Task: estimate the r2SCAN meta-GGA result for Hf11N12 (space group P-1).
Answer: Wulff shape elongation 1.03, ECS flatness 1.11, fraction of the Wulff shape covered by the predominant {hkl} family 36.2 %, weighted surface energy of the Wulff shape 1.61 J/m^2, formation energy of a 5 nm nanoparticle -1.735 eV per atom and Wulff shape sphericity Ψ 0.82